Computed values

transition-state theory on r²SCAN+rVV10 predicts that one CH4 molecule in SiO2 (amorphous, ordinary density, from bond switching) (bottleneck geometry for a single cell: centre to nearest atom of the empty glass 2.23 Å, ring composition 7 Si and 7 O, shortest guest–glass separation H···O 1.95 Å) (remark: not checked against measurements; the glass is a bond-switching model; uncertain by an order of magnitude or more; a real film may be far more permeable) has a log10 of that cell's dilute-gas permeability in mol/(m s Pa) at 25 °C of -40.0, a log10 of that cell's dilute-gas permeability in mol/(m s Pa) at 200 °C of -30.9, a log10 of that cell's dilute-gas permeability in mol/(m s Pa) at 400 °C of -26.2 and a log10 of that cell's dilute-gas permeability in mol/(m s Pa) at 900 °C of -21.4.